r2SCAN+SOC predicts that Ag2HgSnTe2Se2 in Fmm2 (remark: The undoped crystal's own electrons and holes change the coefficient by 10 μV/K or more up to 10¹⁹ per cm³ at 300 K, up to 10²⁰ at 600 K and up to 10²⁰ at 900 K, and the second set's often at heavier doping and lower temperature too. Those values, of which some even have their sign reversed, hang on the overlap, and on giving electrons and holes the same relaxation time. r2SCAN can close a real gap. HSE06 gives these bands a gap of 0.12 eV) has a undoped Seebeck coefficient (300 K) of -27 μV/K, a undoped Seebeck coefficient (600 K) of -36 μV/K and a undoped Seebeck coefficient (900 K) of -38 μV/K.
HSE06+SOC gives TlI-type SnS a undoped Seebeck coefficient (c, 300 K) of 911 μV/K, a undoped Seebeck coefficient (c, 600 K) of 541 μV/K and a undoped Seebeck coefficient (c, 900 K) of 409 μV/K.
HSE06+SOC gives tetragonal Cd2SnGeP4 in #82 a undoped Seebeck coefficient (900 K) of -481 μV/K.
r2SCAN+SOC predicts that monoclinic ordered HfSe1.5S1.5 in #6 (remark: The undoped crystal's own electrons and holes change the coefficient by 10 μV/K or more up to 10¹⁸ per cm³ at 600 K and up to 10¹⁹ at 900 K, and the second set's often at heavier doping and lower temperature too. Those values hang on the gap, and on giving electrons and holes the same relaxation time. r2SCAN usually makes a gap too narrow. HSE06 gives these bands a gap of 1.21 eV) has a undoped Seebeck coefficient (best conducting, 600 K) of -696 μV/K, a undoped Seebeck coefficient (best conducting, 900 K) of -527 μV/K, a undoped Seebeck coefficient (second, 600 K) of 640 μV/K, a undoped Seebeck coefficient (second, 900 K) of 405 μV/K, a undoped Seebeck coefficient (third, 600 K) of 90 μV/K and a undoped Seebeck coefficient (third, 900 K) of 101 μV/K.